DFT results

| crystal | space group | system | theory | remark | result |
|---|---|---|---|---|---|
| Sc6AsPS4 | C2/m | - | HSE06 | - | electronic DOS in a window of about ±0.4 eV centered on the Fermi energy 0.355 states/eV per atom |
| TiZr2Ag | Cmmm | - | LAK | - | electronic DOS in a window of about ±0.4 eV centered on the Fermi energy 0.806 states/eV per atom |
| Mo3SnS7Te | P3m1 | ε_[1-100] = -0.5%, uniaxial | PBEsol | - | electronic DOS in a window of about ±0.4 eV centered on the Fermi energy 0.102 states/eV per atom |
| Sr8CoIrAu2 | I4/mmm | - | HSE06 | doubtful: the run may have ended in a false, metastable or unconverged electronic or spin state | electronic DOS in a window of about ±0.4 eV centered on the Fermi energy 0.508 states/eV per atom; spin polarization near the Fermi level 0.12 %; Sr4IrAu–Sr4CoAu mixing energy (P4/mmm endmembers as reference) 17.51 meV per atom |
| Pt2Ni4Al3Ge3 | I4/mmm | - | r²SCAN+rVV10 | - | electronic DOS in a window of about ±0.4 eV centered on the Fermi energy 0.364 states/eV per atom |
| SnPbGe2 | P3m1 | - | revTPSS | - | electronic DOS in a window of about ±0.4 eV centered on the Fermi energy 0.126 states/eV per atom |
| Sn11C | P3m1 | - | PBEsol | - | electronic DOS in a window of about ±0.4 eV centered on the Fermi energy 0.233 states/eV per atom; G_VRH 19.37 GPa; polycrystalline Young's modulus (Hill) 50.89 GPa; C11 67.39 GPa; C12 35.59 GPa; C13 26.48 GPa |
| ordered Au5Sn0.5Ge0.5 | P-1 | - | rMS-RPBEl | - | electronic DOS in a window of about ±0.4 eV centered on the Fermi energy 0.321 states/eV per atom |